Simulation summary

Al_Hf-Zr_Hf in orthorhombic hafnium oxide HfO2 [Pca21, no. 29] was studied in PBE0, where its binding energy of the complex (positive means attraction) for (Al_Hf–Zr_Hf)⁰ formed from Al_Hf⁰ + Zr_Hf⁰ equals 0.01 eV and its binding energy of the complex (positive means attraction) for (Al_Hf–Zr_Hf)⁻ formed from Al_Hf⁻ + Zr_Hf⁰ equals 0.02 eV.